Computed values

crystal  space group  theory  remark  E_mix (ref. In₃AlAs₄ and In₃GaAs₄, both R3m) [meV/atom]
In₉Al₂GaAs₁₂  Cm  PBE+D3(BJ)  doubtful: the cell isn't fully relaxed  0.501